Computed values

Ni₂Li₃SbO₆ [C2/m] was studied in r²SCAN+U, where its calculated density equals 5.26 g/cm^3 and its E_hull (compound itself excluded from the hull) equals -28 meV/atom.